Computed values

Q: What does DFT-HSE06 give for a (100) thin film of SrAu4ZnIn (about 7 Å thick)?
A: The work function is 4.23 eV.

Task: estimate the SOGGA result for neutral interstitial potassium in K4Cu2AsSb (space group Amm2, #38) (32-atom cell, from the pure elements) (remark: doubtful: it includes the strain energy of another functional's geometry).
Answer: formation energy 1.60 eV

Q: What does DFT-PBEsol give for a manganese substitutional on copper (site 1 of 2) in NiCu3O6 (space group Cmmm, #65) (1 in 9) (remark: doubtful: two programs disagree under PBEsol)?
A: The largest spin moment on one atom is 2.264 μB.

Q: What does DFT-PBEsol give for neutral antisite zinc on the platinum sublattice (8-fold site) in La2Pt3Zn4In (space group P-4m2, #115) (30-atom cell)?
A: The density of states within about 0.4 eV of the Fermi level is 0.536 states/eV per atom.

Task: estimate the r²SCAN+D3(BJ) result for an atomically thin sheet of NdBr3 (neodymium(III) bromide) (space group Cmcm, #63) (1 layer).
Answer: ionization energy 7.12 eV

Task: estimate the HSE03 result for VNiGa(11-20) (space group P63/mmc, #194) (8.2 Å film).
Answer: density of states within about 0.2 eV of the Fermi level 0.492 states/eV per atom

Task: estimate the DFT-PBEsol result for Mn6Co5Ni (space group Immm).
Answer: longitudinal speed of sound in a polycrystal 6.543 km/s, transverse speed of sound in a polycrystal 3.631 km/s and elastic Debye temperature 537.5 K

Task: estimate the EAM (force field) result for MgAu2AgAl2 (space group P-3m1, #164) (remark: without LO-TO splitting).
Answer: highest zone-center phonon 287 cm⁻¹

Task: estimate the DFT-r2SCAN result for CsTlTaCl6 (space group P3m1, #156) (remark: doubtful: the cell and its end members may not have kept one structure).
Answer: energy of mixing from Cs2TaCl6 and Tl2TaCl6 in the P-3m1 structure 2.075 meV/atom

Q: What does SCAN+rVV10 give for Zn substituting for Al (site 2 of 2) in Hf4Nb2Al3C3 (space group C2/c) (1 in 6) (remark: doubtful: it includes the strain energy of another functional's geometry)?
A: The substitution energy is 0.57 eV.

Q: What does HSEsol give for the (001) face of InAs (indium(III) arsenide) (space group P42/mnm, #136) (10.8 Å film)?
A: The electron affinity is 4.43 eV.
In experiments on InAs (phase not stated), the electron affinity is 4.9 eV (vacuum-cleaved surface).

Q: What does DFT-PBEsol give for Sn2HgS3(100) (space group I4/mmm, #139) (3.9 Å film)?
A: The calculated smallest direct gap is 1.159 eV.